With DFT-r2SCAN, we obtain for the 12 O atoms (those within 4 Å of the defect) at an O vacancy (charge 0; the missing O was bonded to 3 In and 1 Ga; nearest metals Ga at 1.6 Å, In at 1.8 Å, In at 2.4 Å, In at 2.7 Å and In at 3.4 Å) in amorphous InGaZnO_x (In/Ga/Zn molar ratio 3/1/1) (remark: not checked against measurements; a learned potential made the glass) an average initial-state O 1s core-level binding energy shift relative to the same atoms in the defect-free structure of -0.04 eV.
Calculations on SiBrI* dissociation into SiI* and Br* on the Si-terminated C49-TiSi2(021) surface (a < c < b) with harmonic transition-state theory on r2SCAN+rVV10//rev-vdW-DF2 (remark: the same calculation in rev-vdW-DF2 missed its lab check on barriers; the surface itself rearranges) yield a log10 of the forward rate constant in s⁻¹ at 200 °C of 10.0, a log10 of the forward rate constant in s⁻¹ at 300 °C of 10.4, a log10 of the forward rate constant in s⁻¹ at 400 °C of 10.7 and a base-10 logarithm of the per-site reverse rate constant in s⁻¹ at 300 °C and unit coverages of 2.1.
Calculations on the anation of [LaF2(H2O)6]⁺ by F⁻ to yield [LaF3(H2O)5] and H2O in aqueous medium with r2SCAN-D4/SMD//B3LYP-D4 with 12 explicit outer waters (remark: the same calculation in ωB97M-V/SMD missed its lab check; the method's mean absolute error on like measurements is 1.9 log units) yield a common logarithm of the equilibrium binding constant at 25 °C of 2.4.
With r2SCAN+rVV10//rev-vdW-DF2, we obtain for the surface reaction HF(ads) → F(ads) + H(ads) on Mo(110) (remark: the same calculation in rev-vdW-DF2 missed its lab check) an activation energy from the adsorbed reactant of 0.11 eV and a TS energy vs. gas-phase reactant of -0.29 eV.
Calculations on the reaction In* + GaCl3(g) → [1 Ga in In's place]* + InCl3(g) at a top In atom (originally bonded to 5 O) on clean In2O3(111) slab with the bixbyite structure (surface area of 1.78 nm² per cell) with rev-vdW-DF2//r2SCAN+rVV10 (remark: not checked against measurements) yield a reaction energy of the conversion of 0.15 eV.
Calculations on an O atom (bonded to 2 Ga and 2 Zn; 2.88 Å from the defect) at an O vacancy holding one H (charge -1; as H on metal; the missing O was bonded to 2 Ga and 1 Zn; nearest metals Ga at 1.4 Å, Zn at 1.5 Å, Ga at 2.1 Å, Zn at 3.1 Å and Ga at 3.3 Å) in amorphous gallium-zinc oxide (2:1 Ga:Zn) with DFT-r2SCAN (remark: such values missed their lab check; a learned potential made the glass; metals trap two of the electrons, and in HSE06 such forms are almost never as stable as charge +1) yield a ¹⁷O quadrupolar coupling constant C_Q of 3.38 MHz and a quadrupole asymmetry parameter η of 0.83.
With DFT-PBEsol, we obtain for the band of the N-C stretch of CH3 bonded to N (mixed with the skeletal bend at Hf bonded to three N and O; N-C stretch of CH2 bonded to C and N; the higher in wavenumber of 2 such; 2 modes per cell) at the reacting site before the step O-H* + O-Hf(NEtMe)3* → (O)2Hf(NEtMe)2* + HNEtMe (earlier: Hf(NEtMe)4 binds at O-H and loses NEtMe as HNEtMe) on a-SiO2 with 4.1 surface OH sites per nm² (in-plane cell area of 1.5 nm²) (remark: one small patch, and a learned potential made the glass) a mean internuclear distance r of the bonds taking part in the stretch of 1.458 Å.
Calculations on the reaction Sc(acac)* + H* → Sc* + Hacac* on Al/Sc-terminated Al3Sc(111) (Hacac: acetylacetone (enol), acac: acetylacetonate) with optB88-vdW//rev-vdW-DF2 (remark: this method puts whole depositions too far uphill) yield a reaction energy with each species adsorbed separately of 2.55 eV.
With PBE0-D3(BJ)/SMD//B3LYP-D4, we obtain for the aqueous cleavage of the Si-Cl bond of SiCl3-Cl by HF (3 further explicit waters, etchant at 1 mol/L, associative path) (remark: this method missed its lab check; the change with temperature is unreliable) a log10 of the pseudo-first-order Eyring rate constant per bond in s⁻¹ at 80 °C and 1 mol/L etchant of 2.3.
Calculations on Bi_Au at the ISF on the (111) plane in Au in Fm-3m with r2SCAN (VASP) (remark: this method missed its lab check) yield a Δγ per 1% of sites (dilute random solution estimate) of -4.7 mJ/m².
With DFT-HSE06, we obtain for Mg incorporated on the Si sublattice (Mg(Si)) in 3C-SiC in F-43m (most stable geometry for each charge state) (remark: not checked against measurements) an ε(-1/-2) − E_VBM at ΔV/V = -1.5% (hydrostatic) of 1.280 eV, an ε(-1/-2) − E_VBM at ΔV/V = +1.5% (hydrostatic) of 1.265 eV, a charge transition level ε(-1/-2) relative to the VBM at -2% biaxial strain in the (001) plane, most favorable defect orientation of 1.223 eV, a charge transition level ε(-1/-2) relative to the VBM at +2% biaxial strain in the (001) plane, most favorable defect orientation of 1.122 eV, a (-1/-2) charge transition level above the VBM at -1% strain under uniaxial stress along [110], most favorable defect orientation of 1.233 eV and a (-1/-2) charge transition level above the VBM at +1% strain under uniaxial stress along [110], most favorable defect orientation of 1.248 eV.
Calculations on B on Si's site next to interstitial Si in diamond cubic Si in Fd-3m (in its lowest form at each charge) with DD-r2SCAN yield a lowest principal value of the force dipole tensor at defect charge q = -1, Fermi level at the top of the valence band (positive when it dilates the crystal) of -7.1 eV, an intermediate principal value of the force dipole tensor (elastic dipole, positive for dilation of the crystal) in the -1 charge state, E_F at the valence band top of -6.4 eV and a most positive principal value of the elastic dipole tensor for charge state -1, Fermi level pinned at the VBM (positive for an expansive defect) of 15.5 eV.
With DFT-r2SCAN, we obtain for an O atom (neighbours Ga at 2.00 Å (which has 4 O), In at 2.05 Å (4 O), In at 2.09 Å (6 O); 2.55 Å from the defect) at interstitial H (charge -1; as H on metal; nearest metals Ga at 1.7 Å, Zn at 1.8 Å, Ga at 3.1 Å, In at 3.4 Å and In at 3.5 Å) in low-density a-InGaZnO4 model with ρ = 4.75 g·cm⁻³ (remark: such values missed their lab check; a learned potential made the glass; usually not the lowest form at this charge) a ¹⁷O quadrupolar coupling constant C_Q of 5.62 MHz and a quadrupole asymmetry parameter η of 0.52.
With RPBE//rev-vdW-DF2, we obtain for ZrSi2 (110) in Cmcm (outer planes as cut: Si/Si/Si/Zr at depths of 0.0/0.4/1.1/1.6 Å, axes: 3.7 × 14.8 × 3.7 Å) (remark: not checked against measurements) a surface energy γ (at mid-range chemical potentials) of 1.45 J m-2.
Calculations on the reaction [C2F3O2]* + Ru(tmm)(CO)3 → [C2F3O2]Ru(tmm)(CO)2* + CO (Ru(tmm)(CO)3 = tricarbonyl(trimethylenemethane)ruthenium) at a full inhibitor layer of CF3COOH (bound by CF3COOH + NH2* → C2O2F3* + NH3; 3.4 per nm²), less one molecule per cell, on non-crystalline Si3N4 with 4.3 surface NH2 and 4.3 surface NH per square nanometer (1.16 nm² surface unit cell, gas-phase pressure of 10 Pa) with transition-state theory on HSE06-D3(BJ)//r2SCAN+rVV10 (remark: not checked against measurements; an unconfirmed saddle; its edge-sharing tetrahedra may be unusually reactive; one patch of a glass that a learned potential made; the separated products may be too high; the slab has a lower form; with estimated vibrations) yield a lg(r_net / s⁻¹) per site, competing pathways excluded, T = 150 °C of -15.2, a lg(r_net / s⁻¹) per site, competing pathways excluded, T = 250 °C of -12.3 and a lg(r_net / s⁻¹) per site, competing pathways excluded, T = 350 °C of -10.4.
With RPBE//rev-vdW-DF2, we obtain for the reaction Ru(dmbd)(CO)3* → Ru(CO)3* + dmbd* on Ru(0001) (dmbd: 2,3-dimethylbutadiene) (remark: a ligand is bound by another atom than usual; the path may rise further; only an estimate, as no saddle converged) an activation energy from the adsorbed reactant of 1.12 eV.
With ωB97X-D3(BJ), we obtain for gaseous RuO(OH)2 (name: dihydroxooxoruthenium) (remark: a ground state's spin is unsure) a shortest Ru–O bond length (central atom to ligand) of 1.653 Å, a longest Ru–O distance from the central atom to a ligand of 1.861 Å, a θ_min(O–Ru–O) of 119 degrees and a θ_max(O–Ru–O) of 120 degrees.
With optB88-vdW//rev-vdW-DF2, we obtain for CH3C(CH2)CH3 adsorbed on the Si-terminated (112) surface of tetragonal WSi2 (remark: the same calculation in rev-vdW-DF2 missed its lab check) an E_ads (negative if bound) of -1.26 eV and a formation energy relative to CH4(g) and H2(g) of 2.01 eV.
With DFT-r2SCAN, we obtain for a Ga atom (neighbours O at 1.85, 1.88 and 1.93 Å; H at 2.05 Å; nearest metal Ga at 3.09 Å; 1.83 Å from the defect) with the most spin in its sphere at an O vacancy holding one H (charge 0; as H on metal; the missing O was bonded to 3 Ga; nearest metals Ga at 1.8 Å, Ga at 2.2 Å, Ga at 2.2 Å, Ga at 3.0 Å and Ga at 3.2 Å) in amorphous Ga2O3 (remark: not checked against measurements; a learned potential made the glass; this method's Ga and In couplings were 30 to 70% too small in two measured radicals; the isotropic part lacks core polarization; this form is never the stable one in HSE06) an isotropic component of the ⁶⁹Ga hyperfine coupling tensor of 4013 MHz, a smallest-magnitude ⁶⁹Ga A-tensor principal value of 3944 MHz, a ⁶⁹Ga HFC tensor principal value of intermediate magnitude of 3947 MHz and a principal ⁶⁹Ga HFCC (largest in magnitude) of 4147 MHz.
Calculations on the aqueous equilibrium [Hf(OH)4(H2O)2] + C2H4O3 ⇌ [Hf(C2H2O3)(OH)2(H2O)3] + H2O (ligand, in any protonation state: glycolate) with ωB97M-V/C-PCM//B3LYP-D4 with no outer waters (remark: not checked against measurements, and ωB97M-V/SMD's mean absolute error on binding constants is 8.1 log units) yield a log K at 25 °C of 5.4.
Calculations on brittle cleavage parallel to the (001) crystallographic plane of MgF2 in P4_2/mnm (structure type: rutile, bulk interlayer distance at the cut: 1.52 Å, termination: Mg + F on each side) with DFT-r2SCAN (remark: on a k-mesh that may miss the band edges) yield a theoretical bandgap after rigid cleavage with the two halves far apart of 5.88 eV.
Calculations on GaN, layered hexagonal, buckling suppressed by constraint, Sc dopant on 8.33% of cation sites (wz (0001) in-plane lattice, ε_∥ = -1%, 1 SQS, Ga44Sc4N48) with HSE06 on r2SCAN+rVV10 geometries (remark: this method missed its lab check) yield a theoretical bandgap energy (counting any defect levels) of 3.46 eV.
With DFT-r2SCAN, we obtain for an O atom (bonded to 3 In; 2.79 Å from the defect) at an O vacancy (charge +2; the missing O was bonded to 3 In and 1 Ga; nearest metals In at 2.2 Å, Ga at 2.2 Å, In at 2.4 Å, In at 2.7 Å and Zn at 3.0 Å) in amorphous InGaZnO_x (In/Ga/Zn molar ratio 4/1/1) (remark: not checked against measurements; a learned potential made the glass; includes a lasting rearrangement of the glass; without the cell's charged background, about 0.2 eV higher per unit of positive charge; with the core hole its sign may differ) an initial-state O 1s binding energy relative to the average for oxygen in the defect-free film of 0.22 eV and a ΔE_B(O 1s, initial state) with respect to the same site in the defect-free cell of 0.40 eV.
Calculations on the exchange of a solute Nb atom with a neighboring Al vacancy in Al in Fm-3m (d = 2.83 Å, Δ(x, y, z) = (0, 0.5, 0.5) in fractional coordinates) with DFT-r2SCAN (remark: not checked against measurements) yield a saddle-point energy relative to the initial state of 1.69 eV.
With r2SCAN ΔSCF on r2SCAN+rVV10 geometries, we obtain for a C atom (bonded to 3 H and C; one of 2 alike) of gaseous bis(1-dimethylamino-2-propoxo)nickel (Ni(dmap)2) (free molecule) (remark: its lab check passed, but lacked some of these elements) a C 1s binding energy (referenced to the vacuum level, calibrated to one measured line) of 289.87 eV, a C 1s BE shift from C with 4 bonded H neighbors in CH4 vapor of -0.97 eV, an initial-state contribution to the C 1s core-level shift relative to C bonded to 4 H in gas-phase CH4 of -0.11 eV and a screening contribution to the C 1s binding energy shift with respect to C bound to 4 H atoms in gaseous CH4 of -0.86 eV.
Calculations on the reaction Ni(dmap)2(g) + 2 SiH3Cl(g) → NiSi2(s) + CH3N(CH3)CH2C(CH3)O(g) + CH3CHCH2(g) + CH3NCH2(g) + 2 H2(g) + 2 HCl(g) + H2O(g) (dmap: 1-dimethylamino-2-propoxide) with r2SCAN+rVV10//rev-vdW-DF2 (remark: this method missed its lab check, putting depositions too far uphill) yield an electronic energy of reaction of 2.09 eV, a thermodynamic driving force as ΔG of reaction at 200 °C, each gas at 1 bar of -2.13 eV, a thermodynamic driving force as ΔG of reaction at 300 °C, each gas at 1 bar of -2.92 eV and a thermodynamic driving force as ΔG of reaction at 400 °C, each gas at 1 bar of -3.72 eV.
With CCSD(T)//ωB97X-D3(BJ), we obtain for the gas-phase dissociation BEtCl → BEt + Cl (remark: not checked against measurements) a 0 K bond dissociation energy of 3.99 eV.
With DFT-r2SCAN, we obtain for B incorporated on the In sublattice (B(In)) in cubic InAs in F-43m (charge-neutral) a d_B–As (4 nearest As) of 2.19 Å.
With r2SCAN+rVV10, we obtain for a free-standing (111) slab of polar orthorhombic (Pca21) HfO2 with 5 cation layers (polarization along c, H2O adsorbed on both sides, 1 per side per 45 Å² surface cell) (remark: not checked against measurements) a cation layer 1–2 spacing (numbering from the +P face) of 2.903 Å, a cation layer 2–3 spacing (numbering from the +P face) of 2.966 Å, a cation layer 3–4 spacing (numbering from the +P face) of 2.970 Å and a cation layer 4–5 spacing (numbering from the +P face) of 2.953 Å.
With ωB97M-V/SMD//B3LYP-D4, we obtain for the aqueous cleavage of the Si-N bond of Si(OH)3-NH2 (a cluster model of silicon nitride) by water (helped by NH4⁺) (associative attack at 1 molar etchant, with 3 more water molecules included explicitly) (remark: this method missed its lab check) a G_rel of the reactant complex (RC) at 25 °C, with the infinitely separated reactants set to zero of 25.3 kJ/mol, a ΔG‡(TS1) vs. separated reactants (Si–O formation + H transfer, 25 °C) of 37.7 kJ/mol, a relative Gibbs energy of intermediate 1 (adduct, 25 °C, separated reactants = 0) of 29.9 kJ/mol, a Gibbs free energy of TS2 (2 H transfers) relative to the separated reactants at 25 °C of 31.5 kJ/mol, a relative Gibbs energy of the adduct INT2 (25 °C, separated reactants as zero) of -3.0 kJ/mol and a G_rel of the 3rd TS (Si-N bond-breaking step, T = 25 °C, zero at isolated reactants) of 9.5 kJ/mol.
Calculations on monoclinic Hf0.5Zr0.5O2 (P21/c) alloyed with Ti at 6.25% of the metal sites (polar-phase (111) in-plane lattice, ε_∥ = 0%, this phase in its lowest-energy epitaxial orientation, single quasirandom Hf15Zr15Ti2O64 supercell) with DFT-PBEsol (remark: not checked against measurements) yield a mean static dielectric constant at fixed strain of 26.5, a static permittivity normal to the film at fixed strain, with its long axis at about 55° to the film's normal, its twofold axis at about 55° to the film's normal and the normal within its acute angle of 22.8, a mean optical dielectric constant of 5.22, a minimum principal value of the static relative permittivity tensor at fixed strain of 17.7, a middle eigenvalue of the static dielectric tensor at fixed strain of 25.5 and a maximum principal static dielectric constant, strain-clamped of 36.2.
Calculations on an O atom (bonded to 2 Ga and 2 Zn; 2.72 Å from the defect) at an O vacancy holding one H (charge +1; as H on metal; the missing O was bonded to 3 Ga; nearest metals Ga at 1.7 Å, Ga at 2.0 Å, Ga at 2.7 Å, Zn at 3.2 Å and Zn at 3.2 Å) in amorphous gallium-zinc oxide (1:1 Ga:Zn) with LAK on r2SCAN geometries (remark: such values missed their lab check; a learned potential made the glass) yield a ¹⁷O quadrupolar coupling constant C_Q of 1.94 MHz.